Computed values

LaRuNAs (P4/nmm), (100) surface, 8.1 Å film; HSE (remark: doubtful: it includes the strain energy of another functional's geometry); surface energy 1.3 J/m²
N2STh2 (P-3m1), (11-20) slab, slab thickness = 15.9 Å; r²SCAN; electron affinity 1.9 eV
PbSn2Te3 (Immm); GGA-PBEsol; volume 32 Å³ per atom
Mg10LaPd2 (P-1), neutral Pd vacancy, 26-atom cell, from the pure elements; PET-OMAD-S (machine-learned potential); formation energy 2.3 eV
Co3Ni2Pd (P4/mmm), (101) slab, slab thickness = 7.3 Å; HSE; density of states within about 0.2 eV of the Fermi level 0.318 states/eV per atom; spin polarisation near the Fermi level -31.25 %; largest spin moment on one atom 2.241 μB
Br3In (C2/m), 2D form, 3 ML; PBEsol+D3(BJ); ionization potential 7.2 eV
FeCo2Ga (Fm-3m), Ru substituting for Fe, 1 in 8; PBEsol+DMFT; largest lasting moment of a d shell in the paramagnet 2.609 μB; largest instantaneous moment of a d shell 2.808 μB
CuGe2PtSr (I-4m2), (100) slab, slab thickness = 12.9 Å; r2SCAN+SOC; density of states within about 0.2 eV of the Fermi level 0.434 states/eV per atom
Br6PbRb4 (R-3c), In substituting for Pb, substituted fraction x = 1/4; HSE; calculated widest gap near the Fermi level 2.031 eV; calculated gap between filled and empty levels 0.983 eV; net spin moment of the cell 1 μB; largest spin moment on one atom 0.394 μB
Al3Cu2Hf3Rh (P31m), Ga substituting for Al, substituted fraction x = 1/9; PET-OMat-S (machine-learned potential); substitution energy 0.1 eV
O4PdPtRb2 (Amm2), (010) slab, slab thickness = 7.3 Å; r²SCAN; surface energy 0.2 J/m²
MoPd7 (I4/mmm); SevenNet-l3i5 (machine-learned potential); bulk modulus 167 GPa
GaMoO3 (C2/c); r²SCAN (remark: not the ground state); mean electron effective mass 0.40 electron masses
BaSb (P-1); r²SCAN; density of states within about 0.4 eV of the Fermi level 0.231 states/eV per atom
Cd2Pb6SeTe7 (Pm), neutral Cd vacancy defect (next to 6 Te), 32-atom simulation cell; HSE; calculated widest gap near the Fermi level 0.938 eV
ScPdP (P-62m), (10-10) surface, 5.7 Å film; GGA-PBEsol; calculated band gap 0.0 eV